- Sn₂PbSi (space group P6̄m2): DFT (LDA) (remark: without LO-TO splitting) ω_max(Γ) 418 1/cm
- rhombohedral BiFeO₃ (space group R3c), (101̄0) in-plane biaxial strain of +2%: DFT (r2SCAN) (remark: without LO-TO splitting) ω_max(Γ) 627 1/cm; vs experiment: unstrained BiFeO3 (rhombohedral R3c): highest zone-centre phonon = 525 cm⁻¹ (bulk sample, E mode, Raman spectroscopy)
- PtNi (space group R-3m), -0.5% biaxial strain in the (11-20) plane: DFT (PBEsol) (remark: without LO-TO splitting) ω_max(Γ) 267 1/cm
- Hf₂InN (space group P6₃/mmc): hybrid DFT (HSE06) (remark: without LO-TO splitting) ω_max(Γ) 540 1/cm
- trigonal Se: rVV10 (remark: doubtful: it relaxed to a cell whose proportions differ from the given one's by over 8%; without LO-TO splitting) ω_max(Γ) 193 1/cm; vs experiment: highest zone-centre phonon = 237 cm⁻¹ (trigonal selenium, single crystal, A1, Raman)
- In₂Ga₃AlP₆ (space group P4̄m2): DFT (r2SCAN) (remark: without LO-TO splitting) ω_max(Γ) 447 1/cm
- Cs2GeCl5Br (space group I4mm), +1.6% uniaxial strain along [110]: DFT (PBEsol) (remark: without LO-TO splitting) ω_max(Γ) 296 1/cm
- TaPd₂ (space group Immm): PET-OMAD-S (machine-learned potential) (remark: without LO-TO splitting) ω_max(Γ) 205 1/cm